First-principles data

| formula | case | theory | remark | result |
|---|---|---|---|---|
| amorphous 3:2:1 indium-gallium-zinc oxide | In atom (bonded to 5 O at 2.06 to 2.21 Å), quenched sample no. 6, free of defects | r2SCAN with semicore states | such values missed their lab check, which had only other elements; a learned potential made the glass | quadrupole coupling C_Q of ¹¹⁵In -245 MHz |
| amorphous indium gallium oxide with an atomic In:Ga ratio of 2:1 | In atom (bonded to 6 O; 3.22 Å from the defect) at an O vacancy (charge +2; the missing O was bonded to 2 In and 1 Ga; nearest metals Ga at 1.9 Å, In at 2.5 Å, In at 2.8 Å, In at 3.2 Å and In at 3.6 Å) | LAK on r2SCAN geometries | such values missed their lab check, which had only other elements; a learned potential made the glass; includes a lasting rearrangement of the glass | quadrupole coupling C_Q of ¹¹⁵In 167 MHz |
| amorphous indium zinc oxide with an atomic In:Zn ratio of 5:1 | In atom (bonded to 6 O; 3.62 Å from the defect) at an O vacancy (charge +2; the missing O was bonded to 4 In; nearest metals In at 2.1 Å, In at 2.4 Å, In at 2.6 Å, In at 3.1 Å and In at 3.1 Å) | r²SCAN | such values missed their lab check, which had only other elements; a learned potential made the glass | quadrupole coupling C_Q of ¹¹⁵In -231 MHz; field-gradient asymmetry η 0.40 |
| amorphous indium zinc oxide with an atomic In:Zn ratio of 2:1 | In atom (neighbours O at 2.07, 2.08, 2.09 and 2.13 Å; nearest metal Zn at 3.22 Å; 2.43 Å from the defect) at an O vacancy (charge +2; the missing O was bonded to 3 In; nearest metals In at 2.4 Å, In at 2.5 Å, Zn at 2.8 Å, In at 3.2 Å and In at 3.4 Å) | HSE06 on r2SCAN geometries | such values missed their lab check, which had only other elements; a learned potential made the glass; the sign means little, as η is near 1 | quadrupole coupling C_Q of ¹¹⁵In 145 MHz; field-gradient asymmetry η 0.87 |
| amorphous 4:1:1 indium-gallium-zinc oxide | In atom (with a share of the trapped electrons; neighbours O at 2.05, 2.12 and 2.18 Å; nearest metal In at 2.81 Å; 3.8 Å from the defect) at interstitial H (charge -1; as a hydroxyl; nearest metals In at 2.6 Å, In at 2.6 Å, In at 2.7 Å, Ga at 3.1 Å and In at 3.1 Å) | HSE06 on r2SCAN geometries | such values missed their lab check, which had only other elements; a learned potential made the glass; metals trap two of the electrons, and in HSE06 such forms are almost never as stable as charge +1; includes a lasting rearrangement of the glass | quadrupole coupling C_Q of ¹¹⁵In -291 MHz; field-gradient asymmetry η 0.66 |
| amorphous indium zinc oxide with an atomic In:Zn ratio of 1:2 | In atom (bonded to 6 O; 3.25 Å from the defect) at an O vacancy (charge +2; the missing O was bonded to 2 In and 2 Zn; nearest metals Zn at 2.2 Å, Zn at 2.7 Å, In at 2.8 Å, In at 3.0 Å and Zn at 3.1 Å) | LAK on r2SCAN geometries | such values missed their lab check, which had only other elements; a learned potential made the glass | quadrupole coupling C_Q of ¹¹⁵In 279 MHz |
| amorphous In-Ga-Zn oxide (In:Ga:Zn = 10:1:1) | In atom (bonded to 5 O; 3.89 Å from the defect) at an O vacancy (charge +2; the missing O was bonded to 4 In; nearest metals In at 2.2 Å, In at 2.4 Å, In at 2.7 Å, In at 2.8 Å and In at 3.5 Å) | HSE06 on r2SCAN geometries | such values missed their lab check, which had only other elements; a learned potential made the glass | quadrupole coupling C_Q of ¹¹⁵In 239 MHz |
| amorphous In-Ga oxide (In:Ga = 3:1) | In atom (bonded to 5 O; 2.70 Å from the defect) at an O vacancy (charge 0; the missing O was bonded to 3 In and 1 Ga; nearest metals In at 1.8 Å, In at 2.0 Å, Ga at 2.1 Å, In at 2.7 Å and Ga at 3.7 Å) | r²SCAN | such values missed their lab check, which had only other elements; a learned potential made the glass; it may ionize in a larger cell; the sign means little, as η is near 1 | quadrupole coupling C_Q of ¹¹⁵In -217 MHz; field-gradient asymmetry η 0.90 |
| amorphous In2O3 | In atom (bonded to 5 O; 2.61 Å from the defect) at interstitial H (charge +1; as a hydroxyl; nearest metals In at 2.6 Å, In at 2.6 Å, In at 2.6 Å, In at 2.7 Å and In at 2.8 Å) | r²SCAN | such values missed their lab check, which had only other elements; a learned potential made the glass | quadrupole coupling C_Q of ¹¹⁵In -145 MHz; field-gradient asymmetry η 0.40 |
| amorphous In-Ga-Zn oxide (In:Ga:Zn = 2:3:1) | In atom (with a share of the trapped electrons; neighbours O at 2.12, 2.25, 2.26 and 2.37 Å; nearest metal Ga at 2.51 Å; 3.59 Å from the defect) at interstitial H (charge -1; as a hydroxyl; nearest metals Zn at 2.3 Å, Zn at 2.4 Å, In at 2.6 Å, Ga at 2.6 Å and Ga at 2.7 Å) | r²SCAN | such values missed their lab check, which had only other elements; a learned potential made the glass; metals trap two of the electrons, and in HSE06 such forms are almost never as stable as charge +1; includes a lasting rearrangement of the glass | quadrupole coupling C_Q of ¹¹⁵In -503 MHz; field-gradient asymmetry η 0.69 |